Simulation summary

With DFT (r2SCAN), we obtain for AlSiO3 (space group P-31m) an elastic constant C44 of 63.67 GPa, a Poisson's ratio (Hill average) of 0.257, a longitudinal speed of sound in a polycrystal of 9.650 km/s, a transverse speed of sound in a polycrystal of 5.518 km/s and an elastic Debye temperature of 827.2 K.
Calculations on the ZrCo2Al (110) surface (space group Fm-3m, No. 225) (8.5 Å film) with hybrid DFT (HSE06) yield a net moment of 0.50 μB per atom.
With hybrid DFT (HSE06), we obtain for a (11-20)-oriented film of Pt2NiAg (about 8 Å thick, with Cu for the outermost Ag) (remark: doubtful) a work function of 4.63 eV.
Calculations on a neutral missing Al atom (next to 8 Al, 2 Mo and 2 Ta) in TaMoCuAl8 (space group Cm, No. 8) (33-atom cell) with DFT (r2SCAN) (remark: doubtful: the average over energy may be far from the value at the Fermi level itself, and can even change the other way) yield a density of states within about 0.4 eV of the Fermi level of 0.296 states/eV per atom.
With DFT (LDA), we obtain for a 2D sheet of MnAsSe4 (space group C2/m, No. 12) (1 layer) a cleavage energy of 0.26 J/m².
Calculations on a (001)-oriented film of AlSn4 (about 13 Å thick, with Pb for the outermost Sn) with hybrid DFT (HSE06) yield a density of states within about 0.2 eV of the Fermi level of 0.381 states/eV per atom.
Calculations on Hf-site Ti in HfNiAl5 (space group P4/mmm, No. 123) (1 in 4) with hybrid DFT (HSE06) (remark: doubtful: it includes the strain energy of another functional's geometry) yield a substitution energy of 0.11 eV.
Calculations on InAu2Sb (space group P4/mmm, No. 123) with DFT (PBEsol) yield a density of states within about 0.4 eV of the Fermi level of 0.399 states/eV per atom.
With hybrid DFT (HSE06), we obtain for Mg2Zn3SSe4 (space group Cm, No. 8) a shortest distance between two atoms of 2.365 Å.
Calculations on a neutral interstitial H atom in strontium disilicide (space group R-3m, No. 166) (24-atom cell) with hybrid DFT (HSE06) yield a density of states within about 0.4 eV of the Fermi level of 0.181 states/eV per atom.
Calculations on Ba2Sr2Se3Te (space group I4/mmm, No. 139) with TASK yield a mean electron mass of 0.40 electron masses.
Calculations on the HfZr2MoC4 (010) surface (space group C2/m, No. 12) (4.8 Å film) with HSE12 yield a calculated band gap of 0.00 eV.